Computed values

We ran r2SCAN+rVV10 shifted to the HSE06 gap on Hg3K2Ge2Se8 (Aea2, #41) and found that its theoretical blueshift of the absorption onset from the bandgap is 0.84 eV, its photon energy hν at the 10 per micron onset of direct absorption is 2.90 eV, its direct-transition absorption coefficient α(589 nm) is 0.00 per μm and its theoretical maximum power conversion efficiency of a 0.5 μm thick solar cell from direct absorption is 8.4 %.
When Pt2Nb5Ta4 (C2/m, #12) is calculated with DFT-r2SCAN, the ΔEf is -0.3 eV atom⁻¹.